First-principles data

LDA gives Rb2NiBr5 in I4mm a largest spin moment on one atom of 0.602 μB.
PBEsol predicts that AuNiP2Sr2 in No. 187 (remark: without LO-TO splitting) has a highest zone-center phonon of 322 cm⁻¹.
PBEsol predicts that SnVZr in No. 139 has a density of states within about 0.2 eV of the Fermi level of 0.638 states/eV per atom, a shear modulus (Hill average) of 49.80 GPa, a Young's modulus (Hill average) of 132.9 GPa, an elastic constant C11 of 152.1 GPa, an elastic constant C12 of 128.0 GPa and an elastic constant C13 of 109.5 GPa.
PBEsol gives Mo2N3V4 in No. 5 a mean distance from the Mo site to its 3 nearest neighbours of 2.054 Å.
HSE06 predicts that HfNi4Si4Ta in No. 65 (at 20 GPa) has a theoretical band gap of 0.00 eV.
EAM (force field) predicts that AuNi in No. 129 has a volume of 14.0 Å³ per atom.
SevenNet-0 (machine-learned potential) gives ZnPt2In in Cmcm a bulk modulus of 145 GPa.
LDA gives Cd3HgSeTe5Zn2 in No. 8 an energy of mixing from Cd3HgZn2Te6 and Cd3HgZn2Se6 in the Cm structure of 7.742 meV/atom.
HISS predicts that AlBGaInN4 in No. 82 has a theoretical band gap of 4.19 eV.
rVV10 gives HfZrTiS6 in Cm (-1.2% uniaxial strain along [010]) a lowest optical phonon at the zone centre (negative if imaginary) of -80.63 cm⁻¹.
PBEsol gives pyroxene-type BiGaO3 (+2.4% uniaxial strain along [001], other dimensions held) a mean electronic relative permittivity of 5.267 and a long-wavelength refractive index (mean over directions) of 2.295.
r2SCAN gives As3GeHf2 in No. 115 (remark: doubtful) a resistivity from phonons at 300 K (in the basal plane) of 26.16 μΩ cm, a resistivity from phonons at 300 K (along c) of 137.3 μΩ cm, an electron-phonon coupling constant λ of 0.580 and an electrons' mean free path at 300 K of 6.157 nm.
PET-OMAD-S (machine-learned potential) predicts that zirconium(IV) nitride (Zr3N4) in No. 166 (-0.8% biaxial strain in the (0001) plane) has an energy relative to the unstrained cell of 2.379 meV/atom and a mean in-plane stress, positive in tension of -3.998 GPa.
HSE06 gives HgCd4SeTe4 in R3m (+1.5% biaxial strain in the (0001) plane) a theoretical smallest direct gap of 0.782 eV.
r2SCAN predicts that CaMgZnWO6 in R3 has a volume of 11.5 Å³ per atom.
optPBE-vdW gives manganese aluminum (MnAl) in No. 221 (+1.6% biaxial strain in the (110) plane) (remark: without LO-TO splitting) a highest zone-center phonon of 337 cm⁻¹.
HSEsol gives fluorite-type CoSi2 in Fm-3m a density of states within about 0.4 eV of the Fermi level of 0.223 states/eV per atom.
AM05 predicts that ordered Ba0.25Ca0.75Se in No. 123 has a bulk modulus of 46 GPa.
rev-vdW-DF2 predicts that Ba3SrI4Br4 in Pm (remark: doubtful: it includes the strain energy of another functional's geometry) has a formation energy of -2.35 eV per atom.
PET-OMAD-S (machine-learned potential) gives AsLiSn in No. 166 (-2% biaxial strain in the (10-10) plane) a volume of 21.3 Å³ per atom.
PBEsol predicts that AuGeY in No. 186 has a density of states within about 0.2 eV of the Fermi level of 0.251 states/eV per atom.
r2SCAN predicts that CuAu5 in Cmmm has a formation energy of -0.02 eV per atom.
PET-MAD-S 1.6+D3(BJ) (machine-learned potential) predicts that AlBGa3P5 in No. 160 (-0.75% uniaxial strain along [11-20]) has a volume of 18.2 Å³ per atom.
vdW-DF3-opt1 gives CdKP in No. 194 a volume of 26.8 Å³ per atom.